First-principles data

Calculations on a Zn atom (bonded to 4 O at 1.98 to 2.12 Å) in amorphous gallium-zinc oxide (1:5 Ga:Zn) (pristine, quenched model 3) with r2SCAN meta-GGA (remark: such values missed their lab check; a learned potential made the glass) yield a quadrupole coupling C_Q of ⁶⁷Zn of -22.4 MHz and a field-gradient asymmetry η of 0.67.
With rev-vdW-DF2//r2SCAN+rVV10, we obtain for the etch step (*CH2)Si(CH3)3 + HCl(g) → *CH3 + SiCl(CH3)3(g) (HCl breaking the last Si-C back bond) on hydroxylated α-cristobalite SiO<sub>2</sub>(101) (4.9 OH/nm², single silanols) (1.63 nm² surface cell) (remark: r2SCAN+rVV10 missed its lab check on barriers) an activation barrier (from the adsorbed state) of 0.89 eV, a transition-state energy (relative to the separated reactants) of 0.59 eV, a reverse barrier (from the adsorbed products) of 2.02 eV and an overall barrier (largest rise from any state to a later one, desorption included) of 0.89 eV.
Calculations on a Be-on-Zr substitution in O3 Pb1 Zr1 (No. 55) with r2SCAN meta-GGA yield a Bader charge of the Be atom (defect charge 0) of 1.76 e and a Bader charge of the Be atom (defect charge -2) of 1.76 e.
With RPBE//r2SCAN+rVV10, we obtain for the reaction H2S(g) → SH* + H* (dissociative adsorption; SH goes to the Ga atom and H to the Sb atom) at two bonded surface atoms (bare Ga and bare Sb) on clean (110) face of GaSb (1.58 nm² surface cell) (remark: not checked against measurements) an adsorption energy before reaction (negative if bound) of -0.20 eV and a reaction energy (from the separated reactants to the product) of -0.20 eV.
With HSE06 on r2SCAN geometries, we obtain for an O atom (bonded to 1 Ga and 2 Zn; 3.28 Å from the defect) at interstitial H (charge -1; as a hydroxyl; nearest metals Zn at 2.5 Å, Ga at 2.5 Å, Zn at 2.5 Å, Ga at 2.6 Å and Ga at 3.0 Å) in amorphous gallium-zinc oxide (1:1 Ga:Zn) (remark: such values missed their lab check; a learned potential made the glass; metals trap two of the electrons; includes a lasting rearrangement of the glass) a quadrupole coupling C_Q of ¹⁷O of 5.25 MHz.
Calculations on a surface Ti atom (bonded to 5 O, and to F of the adsorbate; 0.9 Å below the adsorbate-free surface's top heavy atom) beside intact adsorbed octafluorocyclobutane on bare TiO<sub>2</sub> anatase (101) surface (surface coverage 0.86 nm⁻²) with HSE06 ΔSCF on r2SCAN+rVV10 geometries (remark: its lab check passed, but had no case like this; its calibration, in a metal, may not carry over; less sure for a transition metal in a compound) yield a core-level Ti 2p3/2 binding energy (from the vacuum level of the adsorbate-free surface, calibrated to one measured line) of 463.57 eV.
With r2SCAN meta-GGA, we obtain for a Ga atom (bonded to 4 O; 3.47 Å from the defect) at interstitial H (charge -1; as H on metal; nearest metals Zn at 1.7 Å, In at 1.9 Å, Zn at 2.9 Å, Zn at 3.4 Å and Ga at 3.5 Å) in amorphous phase of In-Ga-Zn-O with 2:1:3 cation stoichiometry (remark: not checked against measurements; a learned potential made the glass; usually not the lowest form at this charge; includes a lasting rearrangement of the glass; without the cell's charged background, about 0.2 eV higher per unit of positive charge; with the core hole its sign may differ) an initial-state Ga 1s binding-energy shift (relative to its element's mean in the defect-free film) of 0.12 eV and an initial-state Ga 1s binding-energy shift (relative to the same atom without the defect) of -0.03 eV.
Calculations on a polar Pca2_1 Hf<sub>0.5</sub>Zr<sub>0.5</sub>O<sub>2</sub>(001) slab between the (110) faces of two molybdenum electrodes shorted together (8 cation planes thick, ordered alloy, bcc Mo strained to fit the film, abrupt single-domain model, polarization counted from cubic fluorite, polarized from bottom to top, with one added O atom in the top electrode, one per 79 Å², neutral cell) with r2SCAN+rVV10 (remark: not checked against measurements) yield a distance from the added O to the nearest Mo (after relaxation) of 1.99 Å.
With TASK, we obtain for Al-site Zn near the a-Al<sub>2</sub>O<sub>3</sub>/a-In<sub>3</sub>GaZn<sub>2</sub>O<sub>8</sub> interface (0.7 Å deep in the a-Al<sub>2</sub>O<sub>3</sub> layer measured from interface 2, bonded to 5 O) (remark: one site in one model; one charge is only metastable; the glass itself may hold the carrier; the same calculation in HSE06 missed its lab check) a transition level above valence band of amorphous In3GaZn2O8 (0/-1) of -0.31 eV.
Calculations on the reaction CoCp(CO)2* → CoCp(CO)* + CO* on Co/Si-terminated CoSi(100) precovered with 20.5 Co per nm² (1.56 nm² cell) with harmonic transition-state theory on RPBE//rev-vdW-DF2 (remark: may include the slab's own magnetism; no saddle was found on the path; may be too fast, as any rise to the separated fragments isn't counted) yield a log10 of the reaction probability per collision from the gas (300 °C) of 0.0.
Calculations on a C vacancy with added 2 H near the interface of nitrided SiO2 on the polar faces of 4H-SiC (3.8 Å into 4H-SiC from interface 1, Si face (0001) of 4H-SiC against nitrided SiO<sub>2</sub>) with r2SCAN meta-GGA (remark: one site in one model; this method missed its lab check) yield a Si-H bond length (charge state +1) of 1.553 Å, a harmonic Si-H stretch wavenumber (charge state +1) of 1576 cm-1, an anharmonic Si-H stretch wavenumber (charge state +1) of 1394 cm-1, a harmonic Si-D stretch wavenumber (charge state +1) of 1134 cm-1 and an anharmonic Si-D stretch wavenumber (charge state +1) of 1035 cm-1.
Calculations on an O atom (bonded to 2 In, 1 Ga and 1 Zn; 3.08 Å from the defect) at an O vacancy holding two H (charge +2; as one H on metal and a hydroxyl; the missing O was bonded to 2 Ga and 1 Zn; nearest metals Ga at 1.7 Å, Zn at 2.1 Å, Ga at 2.9 Å, Ga at 3.1 Å and Zn at 3.3 Å) in amorphous phase of In-Ga-Zn-O with 1:2:1 cation stoichiometry with r2SCAN meta-GGA (remark: such values missed their lab check; a learned potential made the glass; includes a lasting rearrangement of the glass) yield a quadrupole coupling C_Q of ¹⁷O of -1.74 MHz and a field-gradient asymmetry η of 0.32.
Calculations on Ru on In's site in bixbyite In2O3 (Ia-3) (on the In site with 6 O neighbours at a mean 2.18 Å, net spin 2 μB at charge +1 and 1 μB at charge 0) with r2SCAN meta-GGA (remark: a real capture probably passes through an excited state; one charge would lose its carrier to a band; such barriers missed their lab check, and real ones can be far lower) yield a classical capture barrier from the configuration-coordinate curves (electron capture at charge +1) of 0.34 eV.
Calculations on an ordered monolayer of the amine C12H27N (R-NH2 → RNH2*, R = dodecyl) on clean θ-TaN(0001) slab terminated in Ta with rev-vdW-DF2 (remark: this kind of calculation missed its lab check) yield a packing density with the lowest energy per molecule (out of 3.84, 4.48 and 5.38) of 3.84 molecules/nm².
With HSE06 hybrid DFT, we obtain for a pair made of a Ge-on-Al substitution and a Ti-on-Al substitution in Al1 N1 (charge -1, spin 1/2, about Cs symmetry, nucleus: Al with 4 N at 1.86 to 1.90 Å, 3.32 Å from the atom with the most spin, mean of 2 alike) (remark: the isotropic part lacks core polarization) an isotropic ²⁷Al hyperfine coupling a of 15.0 MHz and an axial ²⁷Al hyperfine coupling b (A∥ = a + 2b) of 1.19 MHz.
With RPBE//rev-vdW-DF2, we obtain for the reaction SiH(CH<sub>3</sub>)<sub>3</sub>* → Si(CH<sub>3</sub>)<sub>3</sub>* + H* on Ir(111) precovered with 1.9 hfac per nm² (1.61 nm² cell, hfac: hexafluoroacetylacetonate) (remark: any barrier to entering the layer is left out) an energy of the transition state relative to the gas-phase reactant of 1.90 eV.